Within HSE06 hybrid DFT, ZrMo$_2$N$_3$ [P4/mmm] is found to have a theoretical energy band gap of 0.00 eV.
Within DD-r2SCANH, zinc-blende magnesium selenide [F$\bar{4}$3m] (-1.6% isotropic strain within the (001) plane) is found to have a theoretical energy band gap of 4.48 eV. Measurements on unstrained MgSe (zinc blende, F-43m) find a band gap of 4.05 eV (300 K).
Within AM05, K$_2$PtSe$_2$ [Immm] is found to have a theoretical energy band gap of 0.90 eV.
Within r2SCAN0, RbNa$_2$H$_3$ [Immm] (uniaxially strained by -0.75% along [001]) is found to have a theoretical energy band gap of 5.03 eV.
Within HSE06 hybrid DFT, Al$_3$N$_2$P [Imm2] is found to have a theoretical energy band gap of 0.47 eV.
Within DFT (PBEsol), Nb$_6$MoRh [Cmmm] is found to have a theoretical energy band gap of 0.00 eV.
ordered In$_{0.5}$Al$_{0.5}$Ag$_3$ [P4/mmm] was studied in r2SCAN meta-GGA, where its theoretical energy band gap equals 0.00 eV.
Within r2SCAN+rVV10, MnZn$_3$Te$_4$ [P$\bar{4}$2m] (+1.6% isotropic strain within the (110) plane) is found to have a theoretical energy band gap of 1.54 eV.
Within DD-RSH-CAM+SOC, Li$_2$CdSiSe$_3$Te [Cm] is found to have a theoretical energy band gap of 2.75 eV.
Within DFT (PBEsol), LiTaRuGe [F-43m] is found to have a theoretical energy band gap of 0.66 eV.
MgZnCdSnSe$_4$ [I$\bar{4}$] was studied in r2SCAN meta-GGA, where its theoretical energy band gap equals 1.32 eV.
KInSi [P$\bar{6}$m2] was studied in HSE06 hybrid DFT, where its theoretical energy band gap equals 0.38 eV.
Within r2SCAN meta-GGA, LiMgRhH$_6$ [F$\bar{4}$3m] is found to have a theoretical energy band gap of 3.14 eV.
Within DD-r2SCANH, In$_2$Al$_2$P$_3$As [R3m] (under biaxial strain of +3% in the (0001) plane, other dimensions fixed) is found to have a theoretical energy band gap of 1.64 eV.
Within SG4, CuInSb [Fmmm] is found to have a theoretical energy band gap of 0.00 eV.
Within r2SCAN+rVV10, Sc$_2$Hf$_2$BiSb [I4mm] is found to have a theoretical energy band gap of 0.00 eV.
Within LDA (VWN), NaAgF$_2$ [P6$_3$/mmc] is found to have a theoretical energy band gap of 1.27 eV.
ScAl$_4$P$_3$Se$_3$ [Pmm2] was studied in RS-DDH, where its theoretical energy band gap equals 1.52 eV.
Within LC-ωPBE, YScAlN3 [P3m1] (+0.8% uniaxial strain along [1-100]) is found to have a theoretical energy band gap of 6.16 eV.
Within B3PW91, Cs2AcLaS4 [P2/m] is found to have a theoretical energy band gap of 3.88 eV.
Within B1WC, InAl$_2$P$_2$Sb [Cm] is found to have a theoretical energy band gap of 1.79 eV.
ScGeIO$_6$ [P312] was studied in HSE06 hybrid DFT, where its theoretical energy band gap equals 2.75 eV.
Mg$_2$Zn$_2$S$_3$Te [R3m] (+1.5% isotropic strain within the (0001) plane) was studied in LDA (VWN), where its theoretical energy band gap equals 0.21 eV.
Within HSE06 hybrid DFT, cubic strontium fluoride [Fm$\bar{3}$m] is found to have a theoretical energy band gap of 8.99 eV.